compound	symmetry	theory	result
RbPtGa2	R-3m	r2SCAN+rVV10	density 6.04 g/cm³; energy above the lowest-energy combination of other phases 36 meV/atom; cohesive energy 3.68 eV/atom; density of states at the Fermi level 0.38 per eV per atom
Ge2AsTe3Cl	R-3m	r2SCAN+D4	density 5.56 g/cm³; energy above the lowest-energy combination of other phases 81 meV/atom
Ga4SiS8	F-43m	r2SCAN+rVV10	density 3.81 g/cm³; energy above the lowest-energy combination of other phases 184 meV/atom; cohesive energy 3.81 eV/atom
Se3O4	P3_121	r2SCAN+rVV10	density 3.86 g/cm³; energy above the lowest-energy combination of other phases 99 meV/atom; cohesive energy 3.33 eV/atom